First-principles data

Task: estimate the transition-state theory on HSE06-D3(BJ)//r2SCAN+rVV10 result for MoCl5 adsorbed on a full inhibitor layer of acetylacetone (enol) (bound by Hacac + NH2* → C5H7O2* + NH3; 3.4 per nm²) on a-Si$_3$N$_4$ slab terminated by NH$_2$ (4.3 nm⁻²) and NH (4.3 nm⁻²) (at a gas pressure of 10 Pa, in a 1.16 nm² simulation cell) (remark: not checked against measurements; one patch of a glass that a learned potential made; the slab has a lower form; with estimated vibrations).
Answer: log10 of the equilibrium site occupancy (fraction of sites) by the intact molecule at 400 °C, neglecting reactions -4.4

Q: What does transition-state theory on r2SCAN+rVV10 give for MoO2Cl2 adsorbed on a full inhibitor layer of 1,3-dimethylimidazol-2-ylidene (bound by IMe → C5H7N2* + ½ H2; 3.4 per nm²), less one molecule per cell, on bare TiN(100) (1.78 nm² cell, gas at 10 Pa) (remark: not checked against measurements; its electronic state is in doubt; with estimated vibrations)?
A: The log10 of the equilibrium site occupancy (fraction of sites) by the intact molecule at 400 °C, neglecting reactions is 0.0.

Q: What does transition-state theory on rev-vdW-DF2//r2SCAN+rVV10 give for tris(dimethylamino)silane adsorbed on a full inhibitor layer of (dimethylamino)trimethylsilane (bound by SiMe3(NMe2) → SiC5H14N* + ½ H2; 2.0 per nm²) on bare W(110) (1.48 nm² cell, gas at 10 Pa) (remark: not checked against measurements; with estimated vibrations)?
A: The log10 of the equilibrium site occupancy (fraction of sites) by the intact molecule at 250 °C, neglecting reactions is -9.6.

Task: estimate the transition-state theory on rev-vdW-DF2//r2SCAN+rVV10 result for SiH3Cl adsorbed on dehydrated surface of amorphous SiO$_2$ bearing strained, exposed Si centers and 1.4 free OH groups per square nanometer (at a gas pressure of 10 Pa, in a 1.45 nm² simulation cell) (remark: not checked against measurements; one patch of a glass that a learned potential made; the slab has a lower form).
Answer: log10 of the equilibrium site occupancy (fraction of sites) by the intact molecule at 250 °C, neglecting reactions -8.3

Q: What does transition-state theory on optB88-vdW//r2SCAN+rVV10 give for Mo(CO)6 adsorbed on a full inhibitor layer of acetylacetone (enol) (bound by Hacac + OH* → C5H7O2* + H2O; 3.6 per nm²), less one molecule per cell, on OH-terminated amorphous Al$_2$O$_3$ (7.2 OH nm⁻²) (at a gas pressure of 10 Pa, in a 1.11 nm² simulation cell) (remark: not checked against measurements; one patch of a glass that a learned potential made; the slab has a lower form; with estimated vibrations)?
A: The log10 of the equilibrium site occupancy (fraction of sites) by the intact molecule at 250 °C, neglecting reactions is -7.1.

Q: What does transition-state theory on HSE06-D3(BJ)//r2SCAN+rVV10 give for H2 adsorbed on a full inhibitor layer of acetic acid (bound by AcOH + OH* → C2H3O2* + H2O; 6.7 per nm²) on OH-terminated amorphous HfO$_2$ (6.7 OH nm⁻²) (at a gas pressure of 10 Pa, in a 1.19 nm² simulation cell) (remark: r2SCAN+rVV10 missed its lab check on layers' densities and losses; one patch of a glass that a learned potential made)?
A: The log10 of the equilibrium site occupancy (fraction of sites) by the intact molecule at 250 °C, neglecting reactions is -7.2.

Q: What does transition-state theory on optB88-vdW//r2SCAN+rVV10 give for bis(ethylcyclopentadienyl)ruthenium adsorbed on a full inhibitor layer of benzaldehyde (bound by benzaldehyde → C7H5O* + ½ H2; 2.5 per nm²) on bare Ru(0001) surface (at a gas pressure of 10 Pa, in a 1.57 nm² simulation cell) (remark: not checked against measurements; with estimated vibrations)?
A: The log10 of the equilibrium site occupancy (fraction of sites) by the intact molecule at 250 °C, neglecting reactions is -3.6.

Task: estimate the transition-state theory on HSE06-D3(BJ)//r2SCAN+rVV10 result for TiCl4 adsorbed on a full inhibitor layer of aniline (bound by aniline + OH* → C6H6N* + H2O; 2.7 per nm²) on amorphous TiO2 with 4.1 OH per nm² (1.46 nm² cell, gas at 10 Pa) (remark: not checked against measurements; one patch of a glass that a learned potential made; with estimated vibrations).
Answer: log10 of the equilibrium site occupancy (fraction of sites) by the intact molecule at 250 °C, neglecting reactions 0.0

Q: What does transition-state theory on rev-vdW-DF2//r2SCAN+rVV10 give for MoO2Cl2 adsorbed on a full inhibitor layer of ethanol (bound by EtOH → C2H5O* + ½ H2; 5.9 per nm²), less one molecule per cell, on bare Mo(110) surface (at a gas pressure of 10 Pa, in a 1.54 nm² simulation cell) (remark: not checked against measurements; the reference layer relaxed to a lower form; with estimated vibrations)?
A: The log10 of the equilibrium site occupancy (fraction of sites) by the intact molecule at 400 °C, neglecting reactions is 0.0.